| formula | space group | functional | volume [Å³ per atom] |
|---|---|---|---|
| hexagonal Sc3Zr2Sb3 | P6_3/mcm | r2SCAN | 22.9 |